Computed values

Crystal; Symmetry; Theory; Result
Ni4Pd5; I4/mmm; DFT-r2SCAN; "imaginary part of the dielectric constant due to interband transitions at 0.5 eV 121; imaginary part of the dielectric constant due to interband transitions at 0.75 eV 72; imaginary part of the dielectric constant due to interband transitions at 1 eV 48; imaginary part of the dielectric constant due to interband transitions at 1.25 eV 35; imaginary part of the dielectric constant due to interband transitions at 1.5 eV 29; imaginary part of the dielectric constant due to interband transitions at 2 eV 18"
CoLa₃Sr; Cmmm; DFT-r2SCAN; "imaginary part of the dielectric constant due to interband transitions at 3 eV 9.6; imaginary part of the dielectric constant due to interband transitions at 5 eV 2.6"
Ga₂IrLa; P2₁/m; DFT-r2SCAN; "imaginary part of the dielectric constant due to interband transitions at 3 eV 14; imaginary part of the dielectric constant due to interband transitions at 5 eV 8.2"
Pd₂Ni; I4/mmm; DFT-r2SCAN; "imaginary part of the dielectric constant due to interband transitions at 3 eV 9.8; imaginary part of the dielectric constant due to interband transitions at 5 eV 4.9"
Ir₂CaGeSi; I4mm; DFT-r2SCAN; "imaginary part of the dielectric constant due to interband transitions at 3 eV 8.8; imaginary part of the dielectric constant due to interband transitions at 5 eV 7.5"
AlZn₄Pt₃Sr₂; P-4m2; DFT-r2SCAN; "imaginary part of the dielectric constant due to interband transitions at 0.5 eV 90; imaginary part of the dielectric constant due to interband transitions at 0.75 eV 54; imaginary part of the dielectric constant due to interband transitions at 1 eV 36; imaginary part of the dielectric constant due to interband transitions at 1.25 eV 21; imaginary part of the dielectric constant due to interband transitions at 1.5 eV 19; imaginary part of the dielectric constant due to interband transitions at 2 eV 15"
GaTi₃; I4/mmm; DFT-r2SCAN; "imaginary part of the dielectric constant due to interband transitions at 3 eV 16; imaginary part of the dielectric constant due to interband transitions at 5 eV 7.1"
MnRh₂Ge; P4/mmm; DFT-r2SCAN; "imaginary part of the dielectric constant due to interband transitions at 0.5 eV 40; imaginary part of the dielectric constant due to interband transitions at 0.75 eV 36; imaginary part of the dielectric constant due to interband transitions at 1 eV 38; imaginary part of the dielectric constant due to interband transitions at 1.25 eV 28; imaginary part of the dielectric constant due to interband transitions at 1.5 eV 22; imaginary part of the dielectric constant due to interband transitions at 2 eV 16"
Ga₅Zn₃La₂; P-4m2; DFT-r2SCAN; "imaginary part of the dielectric constant due to interband transitions at 0.5 eV 89; imaginary part of the dielectric constant due to interband transitions at 0.75 eV 58; imaginary part of the dielectric constant due to interband transitions at 1 eV 42; imaginary part of the dielectric constant due to interband transitions at 1.25 eV 35; imaginary part of the dielectric constant due to interband transitions at 1.5 eV 36; imaginary part of the dielectric constant due to interband transitions at 2 eV 28"
SrMgGaSn2; I-4m2; DFT-r2SCAN; "imaginary part of the dielectric constant due to interband transitions at 3 eV 19; imaginary part of the dielectric constant due to interband transitions at 5 eV 5.2"
In₂BaGe; Cmcm; DFT-r2SCAN; "imaginary part of the dielectric constant due to interband transitions at 3 eV 13; imaginary part of the dielectric constant due to interband transitions at 5 eV 5.8"
Sc₆As₂P₃Te; C2/m; DFT-r2SCAN; "imaginary part of the dielectric constant due to interband transitions at 0.5 eV 1.8; imaginary part of the dielectric constant due to interband transitions at 0.75 eV 2.0; imaginary part of the dielectric constant due to interband transitions at 1 eV 4.3; imaginary part of the dielectric constant due to interband transitions at 1.25 eV 8.8; imaginary part of the dielectric constant due to interband transitions at 1.5 eV 10; imaginary part of the dielectric constant due to interband transitions at 2 eV 12"
Ru₆V₇B₈; P6/m; DFT-r2SCAN; "imaginary part of the dielectric constant due to interband transitions at 3 eV 29; imaginary part of the dielectric constant due to interband transitions at 5 eV 12"
AuTh₂; I4/mcm; DFT-r2SCAN; "imaginary part of the dielectric constant due to interband transitions at 0.5 eV 160; imaginary part of the dielectric constant due to interband transitions at 0.75 eV 81; imaginary part of the dielectric constant due to interband transitions at 1 eV 66; imaginary part of the dielectric constant due to interband transitions at 1.25 eV 51; imaginary part of the dielectric constant due to interband transitions at 1.5 eV 38; imaginary part of the dielectric constant due to interband transitions at 2 eV 25"
TiRh2Ir; P4/mmm; DFT-r2SCAN; "imaginary part of the dielectric constant due to interband transitions at 3 eV 34; imaginary part of the dielectric constant due to interband transitions at 5 eV 7.2"
Ni₉TiSb₂; P4/mmm; DFT-r2SCAN; "imaginary part of the dielectric constant due to interband transitions at 3 eV 14; imaginary part of the dielectric constant due to interband transitions at 5 eV 8.1"
ZnPd₂Hf; Pmmn; DFT-r2SCAN; "imaginary part of the dielectric constant due to interband transitions at 0.5 eV 38; imaginary part of the dielectric constant due to interband transitions at 0.75 eV 29; imaginary part of the dielectric constant due to interband transitions at 1 eV 28; imaginary part of the dielectric constant due to interband transitions at 1.25 eV 20; imaginary part of the dielectric constant due to interband transitions at 1.5 eV 17; imaginary part of the dielectric constant due to interband transitions at 2 eV 18"
LiMgPd2Al2; P-3m1; DFT-r2SCAN; "imaginary part of the dielectric constant due to interband transitions at 0.5 eV 41; imaginary part of the dielectric constant due to interband transitions at 0.75 eV 29; imaginary part of the dielectric constant due to interband transitions at 1 eV 24; imaginary part of the dielectric constant due to interband transitions at 1.25 eV 35; imaginary part of the dielectric constant due to interband transitions at 1.5 eV 24; imaginary part of the dielectric constant due to interband transitions at 2 eV 7.4"
Ni5GeP; P4/mmm; DFT-r2SCAN; "imaginary part of the dielectric constant due to interband transitions at 3 eV 8.3; imaginary part of the dielectric constant due to interband transitions at 5 eV 7.5"
NpSi; Pnma; DFT-r2SCAN; "imaginary part of the dielectric constant due to interband transitions at 0.5 eV 29; imaginary part of the dielectric constant due to interband transitions at 0.75 eV 26; imaginary part of the dielectric constant due to interband transitions at 1 eV 22; imaginary part of the dielectric constant due to interband transitions at 1.25 eV 20; imaginary part of the dielectric constant due to interband transitions at 1.5 eV 18; imaginary part of the dielectric constant due to interband transitions at 2 eV 16"
Au3In2Bi2; C2/m; r2SCAN+rVV10; "imaginary part of the dielectric constant due to interband transitions at 3 eV 11; imaginary part of the dielectric constant due to interband transitions at 5 eV 3.8"
AlAu₆Y; C2/m; DFT-r2SCAN; "imaginary part of the dielectric constant due to interband transitions at 3 eV 8.0; imaginary part of the dielectric constant due to interband transitions at 5 eV 6.3"
Ga₂NiSm; Cmmm; DFT-r2SCAN; "imaginary part of the dielectric constant due to interband transitions at 3 eV 8.6; imaginary part of the dielectric constant due to interband transitions at 5 eV 9.5"
Ru2ZnGa2; P4/mbm; DFT-r2SCAN; "imaginary part of the dielectric constant due to interband transitions at 0.5 eV 5.7; imaginary part of the dielectric constant due to interband transitions at 0.75 eV 27; imaginary part of the dielectric constant due to interband transitions at 1 eV 41; imaginary part of the dielectric constant due to interband transitions at 1.25 eV 34; imaginary part of the dielectric constant due to interband transitions at 1.5 eV 36; imaginary part of the dielectric constant due to interband transitions at 2 eV 17"
FeSc₆Ge₂; P-62m; DFT-r2SCAN; "imaginary part of the dielectric constant due to interband transitions at 0.5 eV 24; imaginary part of the dielectric constant due to interband transitions at 0.75 eV 40; imaginary part of the dielectric constant due to interband transitions at 1 eV 41; imaginary part of the dielectric constant due to interband transitions at 1.25 eV 32; imaginary part of the dielectric constant due to interband transitions at 1.5 eV 26; imaginary part of the dielectric constant due to interband transitions at 2 eV 13"
Sc2Ru2Ga; P4/mbm; DFT-r2SCAN; "imaginary part of the dielectric constant due to interband transitions at 0.5 eV 27; imaginary part of the dielectric constant due to interband transitions at 0.75 eV 27; imaginary part of the dielectric constant due to interband transitions at 1 eV 31; imaginary part of the dielectric constant due to interband transitions at 1.25 eV 34; imaginary part of the dielectric constant due to interband transitions at 1.5 eV 32; imaginary part of the dielectric constant due to interband transitions at 2 eV 26"
D03 Mg₃Y; -; DFT-r2SCAN; "imaginary part of the dielectric constant due to interband transitions at 0.5 eV 6.3; imaginary part of the dielectric constant due to interband transitions at 0.75 eV 14; imaginary part of the dielectric constant due to interband transitions at 1 eV 34; imaginary part of the dielectric constant due to interband transitions at 1.25 eV 44; imaginary part of the dielectric constant due to interband transitions at 1.5 eV 25; imaginary part of the dielectric constant due to interband transitions at 2 eV 20"
Au₆MgGe; I4/mmm; DFT-r2SCAN; "imaginary part of the dielectric constant due to interband transitions at 0.5 eV 74; imaginary part of the dielectric constant due to interband transitions at 0.75 eV 55; imaginary part of the dielectric constant due to interband transitions at 1 eV 54; imaginary part of the dielectric constant due to interband transitions at 1.25 eV 33; imaginary part of the dielectric constant due to interband transitions at 1.5 eV 22; imaginary part of the dielectric constant due to interband transitions at 2 eV 15"
Ag₂SrP₂; I4/mmm; DFT-r2SCAN; "imaginary part of the dielectric constant due to interband transitions at 3 eV 7.8; imaginary part of the dielectric constant due to interband transitions at 5 eV 9.3"
Sn₂Rh₄YCa; P-6m2; DFT-r2SCAN; "imaginary part of the dielectric constant due to interband transitions at 0.5 eV 68; imaginary part of the dielectric constant due to interband transitions at 0.75 eV 46; imaginary part of the dielectric constant due to interband transitions at 1 eV 30; imaginary part of the dielectric constant due to interband transitions at 1.25 eV 32; imaginary part of the dielectric constant due to interband transitions at 1.5 eV 24; imaginary part of the dielectric constant due to interband transitions at 2 eV 14"
AgCoSc₂; P4/mmm; DFT-r2SCAN; "imaginary part of the dielectric constant due to interband transitions at 3 eV 11; imaginary part of the dielectric constant due to interband transitions at 5 eV 6.1"
ZrPd15In4; P4/mmm; DFT-r2SCAN; "imaginary part of the dielectric constant due to interband transitions at 3 eV 12; imaginary part of the dielectric constant due to interband transitions at 5 eV 6.1"